First-principles data

formula; symmetry; functional; result; experimental value
Li2Ce3P2O4; I4/mmm; r2SCAN meta-GGA; "theoretical density 5.49 g/cm3; decomposition energy ΔEd (compound minus competing phases) 51 meV atom⁻¹; cohesive energy Ec 5.59 eV per atom; density of states at the Fermi energy 0.10 per eV per atom"; -
AcAlO4Sr; #107; GGA-PBEsol; theoretical density 7.35 g/cm3; -
AuH2P; #122; r²SCAN+rVV10; "theoretical density 4.92 g/cm3; decomposition energy ΔEd (compound minus competing phases) 50 meV atom⁻¹; cohesive energy Ec 3.02 eV per atom"; -
InNaO6Ti2; #26; r2SCAN meta-GGA; "theoretical density 5.11 g/cm3; decomposition energy ΔEd (compound minus competing phases) 27 meV atom⁻¹; cohesive energy Ec 5.74 eV per atom"; -
YVO4; I41/amd; r2SCAN meta-GGA; "theoretical density 4.24 g/cm3; decomposition energy ΔEd (compound minus competing phases) -203 meV atom⁻¹; cohesive energy Ec 6.64 eV per atom"; density = 4.22 g/cm³ (298 K)
CeNa2P2; #164; r2SCAN meta-GGA; "theoretical density 3.46 g/cm3; decomposition energy ΔEd (compound minus competing phases) 43 meV atom⁻¹; cohesive energy Ec 3.54 eV per atom"; -
BaSb4Te3; #123; GGA-PBEsol; "theoretical density 6.35 g/cm3; density of states at the Fermi energy 0.58 per eV per atom"; -
Pd26Al27; Pm-3m; r2SCAN meta-GGA; "theoretical density 7.63 g/cm3; decomposition energy ΔEd (compound minus competing phases) 34 meV atom⁻¹; cohesive energy Ec 4.72 eV per atom; density of states at the Fermi energy 0.27 per eV per atom"; -
AgIrO3; #63; r2SCAN meta-GGA; "theoretical density 9.80 g/cm3; decomposition energy ΔEd (compound minus competing phases) 90 meV atom⁻¹; cohesive energy Ec 4.25 eV per atom; density of states at the Fermi energy 0.47 per eV per atom"; -
GeLa2MgO6; #225; r2SCAN meta-GGA; "theoretical density 6.76 g/cm3; decomposition energy ΔEd (compound minus competing phases) 29 meV atom⁻¹; cohesive energy Ec 6.14 eV per atom"; -
S2V; #164; GGA-PBEsol; "theoretical density 3.91 g/cm3; density of states at the Fermi energy 0.68 per eV per atom"; -
Al4Ni2TiZn; #139; r2SCAN meta-GGA; "theoretical density 5.20 g/cm3; decomposition energy ΔEd (compound minus competing phases) 31 meV atom⁻¹; cohesive energy Ec 4.26 eV per atom; density of states at the Fermi energy 0.49 per eV per atom"; -